{"formula": "Sr6AuN", "sg": "C2/m", "case": "neutral Sr vacancy (9-fold site), 32-atom cell, from the pure elements", "xc": "r2SCAN+rVV10+SOC", "remark": "doubtful: it includes the strain energy of another functional's geometry", "energy of formation [eV]": 1.5}
{"formula": "Rh4La2Ge3Si", "sg": "P-4m2", "case": "neutral vacancy on the Ge sublattice (V_Ge) (5-fold site), 30-site supercell, all Δμ = 0 relative to the elemental phases", "xc": "SOGGA", "remark": "doubtful: it includes the strain energy of another functional's geometry", "energy of formation [eV]": 3.8}
{"formula": "ZrSnCl6", "sg": "R-3", "case": "neutral vacancy on the Sn sublattice (V_Sn), 32-site supercell, all Δμ = 0 relative to the elemental phases", "xc": "LDA", "remark": "doubtful: it includes the strain energy of another functional's geometry", "energy of formation [eV]": 3.6}
{"formula": "CuIrCa2N", "sg": "P4/mmm", "case": "neutral vacancy on the Ir sublattice (V_Ir), 30-site supercell, all Δμ = 0 relative to the elemental phases", "xc": "r2SCAN", "energy of formation [eV]": 2.4}